Computed values

Ta3Nb5 (P4/mmm) by GGA-PBEsol → volume per atom 17.6 Å^3/atom
Ni5Sn (C2/m) by r²SCAN → volume per atom 11.9 Å^3/atom
KTlGeTe5 (I4/mcm), (100) surface by r²SCAN+rVV10 → IP 4.74 eV
Pu2Ni2In (P4/mbm) by r²SCAN → computed bandgap 0.00 eV
Mn4Fe3Al (R-3m) by r²SCAN (remark: 46% if the elements aren't told apart) → relative area of the most exposed facet family in the Wulff construction 34 %
MgNiIn4 (I4/mcm) by r²SCAN → volume per atom 21.1 Å^3/atom
ScNi3Ga2 (C2/m), spin polarization neglected by r²SCAN → ΔEf -0.53 eV atom⁻¹
V6CoSi (Pm-3), (110) surface, no spin by r²SCAN → surface energy 3.06 J/m^2